Computed values

compound, symmetry, system, theory, electronic density of states near the Fermi level (within about 0.4 eV) [states/eV per atom]
tetragonal Al₂ZnPtY, #107, "neutral interstitial H atom (Hᵢ), supercell size: 25 atoms", vdW-DF2, 0.474
orthorhombic RuB₂, #59, "substitutional Si impurity at the Ru site (SiRu), dopant: Si, 6.25%", vdW-DF, 0.265
trigonal TaHfSe₃Te, #156, -, HSE06+D3(BJ), 0.311
trigonal Pd₂Si, #157, "substitutional Mg impurity at the Pd site (MgPd) (4-fold site), 1 out of 18", GAM, 0.182